First-principles data

Crystal & Space group & Case & Method & Remark & Result \\
\hline
indium gallium selenide (In$_{3}$GaSe$_{6}$) & R3 & - & SCAN & doubtful & electronic density of states near the Fermi level (within about 0.2 eV) 0.021 states/eV per atom \\
Bi$_{2}$GeS$_{4}$ & - & two-dimensional (2D) nanosheet, at the lattice parameters of GeBi$_{2}$Se$_{4}$ & PBEsol & - & electronic density of states near the Fermi level (within about 0.2 eV) 0.244 states/eV per atom \\
silver zinc silicide (Ag$_{6}$ZnSi) & Pmm2 & biaxial ε$_{∥}$ = +1.5%, (001) plane & r2SCAN & - & electronic density of states near the Fermi level (within about 0.2 eV) 0.233 states/eV per atom; ΔE vs. the undeformed cell 3.393 meV per atom; mean biaxial stress (tension positive) 2.145 GPa \\
orthorhombic GeNi & - & biaxial ε$_{∥}$ = -3%, (010) plane & WC & - & electronic density of states near the Fermi level (within about 0.2 eV) 0.303 states/eV per atom \\